First-principles data

r²SCAN+rVV10 predicts that orthorhombic ZnBeTe2 (space group Pmn2_1) has an elastic constant (C11) of 100 GPa, an elastic constant (C12) of 38.5 GPa, an elastic constant (C13) of 24.3 GPa, an elastic constant (C22) of 105 GPa, an elastic constant (C23) of 26.4 GPa and an elastic constant (C33) of 119 GPa.